DFT results

We ran r²SCAN on AgTiSnS4 in Imma, no. 74 (under uniaxial strain of -2% in the [001] direction) and found that its length of lattice vector a is 7.303 Å, its unit cell dimension b is 7.726 Å, its cell length c is 10.54 Å, its density is 4.497 g cm⁻³, its avg. NN distance r_NN is 2.475 Å and its shortest center-to-vertex distance in the Ag coordination polyhedron is 2.485 Å. When Sc3CoGaAl2SnGe in Ima2 is calculated with PET-OMat-S (machine-learned potential), the compression modulus is 89 GPa. Experimentally, VSi2 (P6222) has a shear modulus of 142 GPa and a Young's modulus of 331 GPa. When VSi2 in I4/mmm, no. 139 is calculated with PET-OMat-S (machine-learned potential), the Hill shear modulus is 100.9 GPa, the isotropic Young's modulus in the Voigt–Reuss–Hill (VRH) scheme is 252.2 GPa, the elastic stiffness constant C11 is 225.9 GPa, the elastic stiffness constant C12 is 184.0 GPa, the elastic stiffness constant C13 is 96.81 GPa and the elastic stiffness constant C33 is 304.7 GPa. We ran HSE06+D3(BJ) on Ti3S4SeTe in P3m1 (at 2 GPa) and found that its D(E) averaged from about 0.2 eV below to about 0.2 eV above E_F is 0.214 states/eV per atom. In experiments on V3Pb (A15, Pm-3n), the band gap is 0 eV (a metal, no gap). We ran HISS+SOC on V3Pb in Cmcm and found that its theoretical VBM–CBM gap is 0.00 eV. When In2BiS in R-3m is calculated with rMS-RPBEl, the cell volume per atom is 26.8 Å³/atom. When Y2ZnPtO6 in C2/m is calculated with GGA-PBEsol, the cell volume per atom is 11.7 Å³/atom. When MnP-type ZrTe is calculated with GGA-PBEsol, the D(E) averaged from about 0.2 eV below to about 0.2 eV above E_F is 0.408 states/eV per atom. When BaTaCoO6 in P312, no. 149 (parallel (FM) spin order) is calculated with N12, the cell volume per atom is 14.3 Å³/atom. We ran GGA-PBEsol on Ti2CrPt9 in P4/mmm, no. 123 ((110) plane strained biaxially by -1%) and found that its lattice strain perpendicular to the (110) planes is 0.851 %. When K3Ag2AuAs2 in C2/m, no. 12 ((001) plane strained biaxially by -2.4%) is calculated with GGA-PBEsol, the cell volume per atom is 25.9 Å³/atom. When In5Ga3As8 in Pmm2, no. 25 is calculated with r²SCAN, the cell volume per atom is 26.3 Å³/atom. When Ti2Ir in Fd-3m, no. 227 ((111) plane strained biaxially by -1.2%) is calculated with r²SCAN, the length of lattice vector a is 11.61 Å, the density is 9.794 g cm⁻³, the avg. NN distance r_NN is 2.573 Å, the shortest center-to-vertex distance in the Ir coordination polyhedron is 2.563 Å, the longest Ir bond length in the first coordination shell is 2.599 Å and the lattice strain perpendicular to the (111) planes is 1.448 %. We ran GAM on Zr2ZnAl in Pmmm and found that its softest optical mode frequency at q = 0 (negative if unstable) is 130.3 cm^-1. When Hf2ZrScNb4 in Cmm2, no. 35 (ordered, space group Cmm2, 0% unlike pairs) is calculated with r²SCAN, the cell volume per atom is 20.4 Å³/atom. When Ga4PAsSb2 in Amm2, no. 38 is calculated with SevenNet-0 (machine-learned potential) (remark: without LO-TO splitting), the ω_max(Γ) is 291 cm^-1. We ran SCAN on SiGe3 in P3m1, no. 156 ((0001) plane strained biaxially by +3%) and found that its cell volume per atom is 23.2 Å³/atom. We ran GGA-PBEsol on Li2MnCl4 in I-42m (+0.8% biaxial strain in the (001) plane) and found that its lattice strain perpendicular to the (001) planes is -1.046 %. We ran PET-OMat-S (machine-learned potential) on RuAu7 in Fm-3m and found that its Hill shear modulus is 20.72 GPa, its isotropic Young's modulus in the Voigt–Reuss–Hill (VRH) scheme is 59.41 GPa, its elastic stiffness constant C11 is 163.2 GPa, its elastic stiffness constant C12 is 141.5 GPa, its elastic stiffness constant C44 is 31.95 GPa and its Poisson's ratio (Voigt–Reuss–Hill average) is 0.433. When K2TaBr6 in Fm-3m, no. 225 (under uniaxial strain of +1.2% in the [110] direction) is calculated with r²SCAN, the cell volume per atom is 32.1 Å³/atom. We ran PBE0 on Pb3MgS4 in Cmmm, no. 65 and found that its absorption edge at α = 10 μm⁻¹ is 2.800 eV, its reflectance (589 nm) is 30.73 %, its index of refraction at 589 nm is 3.479, its extinction coefficient at 589 nm is 0.164, its index of refraction at 193 nm is 1.163 and its extinction coefficient at 193 nm is 2.451. We ran rev-vdW-DF2 on HfV2SnS8 in P2/m, no. 10 (magnetic moments reversed on every other (001) plane) (remark: doubtful: it includes the strain energy of another functional's geometry) and found that its ΔE with respect to the FM-initialized state is 6.76 meV per V atom. When Zr2NbMoS8 in Imm2, no. 44 is calculated with r²SCAN+D3(BJ)-ATM, the formation energy is -1.36 eV/atom. When C9H7As3 in P-1, no. 2 is calculated with r²SCAN, the theoretical lowest direct band-gap energy E_dir is 0.968 eV. When CrBiS2 in R-3m, no. 166 is calculated with HISS, the magnetic moment per atom is 0.00 μB/atom. When WMoP2Sb2 in Cm, no. 8 ((001) plane strained biaxially by +1.2%) is calculated with GGA-PBEsol, the cell volume per atom is 17.8 Å³/atom. When CuS2O7 in P-1, no. 2 is calculated with HSE, the largest local spin magnetic moment μ_spin is 0.821 μB. We ran HSE on La2NiZrO6 in R-3, no. 148 (remark: not the ground state) and found that its cell volume per atom is 13.0 Å³/atom. When UNi4Al in F-43m, no. 216 ((001) plane strained biaxially by +3%) is calculated with MACE-MPA-0 (machine-learned potential), the strain energy E_s is 12.09 meV atom⁻¹ and the mean biaxial stress (tension positive) is 4.461 GPa. We ran PBEsol+D3 on MgZnTe2 in P3m1, no. 156 (remark: doubtful: it includes the strain energy of another functional's geometry) and found that its formation energy is -0.55 eV/atom. When LiAg3C4N4S4 in P1, no. 1 is calculated with HSE (remark: doubtful: it includes the strain energy of another functional's geometry), the formation energy is 0.08 eV/atom. We ran GGA-PBEsol on RuIrCo in Pmm2 and found that its formation energy is 0.06 eV/atom.